First-principles data

Q: What does r2SCAN give for MgPb₂S₂Se(112̄0) surface [P3̄m1, no. 164] (8.1 Å film)?
A: The specific surface energy is 0.3 J/m².

Q: What does r2SCAN give for the (11-20) surface of Hf2AsP [P63/mmc] (9.2 Å film) (remark: doubtful: it includes the strain energy of another functional's geometry)?
A: The specific surface energy is 1.8 J/m².

Task: estimate the SG4 result for Sc₅PtIn₄(101) surface [P4/mmm, no. 123] (9.6 Å film) (remark: doubtful: it includes the strain energy of another functional's geometry).
Answer: specific surface energy 1.4 J/m²

Task: estimate the EAM (force field) result for TaPt₈(110) surface [I4/mmm, no. 139] (17.7 Å film).
Answer: specific surface energy 2.0 J/m²

Q: What does HISS give for the (100) surface of TiRh2Al [I4/mmm] (6.2 Å film) (remark: doubtful: it includes the strain energy of another functional's geometry)?
A: The specific surface energy is 2.6 J/m².

Task: estimate the PET-MAD-S 1.6+D3(BJ) (machine-learned potential) result for ordered HgSe₀.₅Te₀.₅(100) surface [P4̄m2, no. 115] (6.7 Å film).
Answer: specific surface energy 0.3 J/m²

Q: What does optPBE-vdW give for WPt₈(001) surface [I4/mmm, no. 139] (3.9 Å film) (remark: doubtful: it includes the strain energy of another functional's geometry)?
A: The specific surface energy is 2.0 J/m².

Q: What does r2SCAN+rVV10 give for Sc₂PdCuAl₄(110) surface [Amm2, no. 38] (8.8 Å film)?
A: The specific surface energy is 2.1 J/m².

Q: What does rev-vdW-DF2 give for TiRuRhZn(110) surface [P4mm, no. 99] (8.6 Å film) (remark: doubtful: it includes the strain energy of another functional's geometry)?
A: The specific surface energy is 2.3 J/m².

Q: What does r2SCAN+SOC give for the (100) surface of Y2HfP3 [I4/mmm] (11.6 Å film) (remark: doubtful: it includes the strain energy of another functional's geometry)?
A: The specific surface energy is 1.5 J/m².

Task: estimate the HSE06 result for Ir₅Rh(110) surface [Amm2, no. 38] (4.6 Å film) (remark: doubtful: it includes the strain energy of another functional's geometry).
Answer: specific surface energy 2.8 J/m²

Task: estimate the HSEsol result for ordered Ba₀.₅Sr₁.₅Zn(110) surface [C2/m, no. 12] (12.8 Å film) (remark: doubtful: it includes the strain energy of another functional's geometry).
Answer: specific surface energy 0.5 J/m²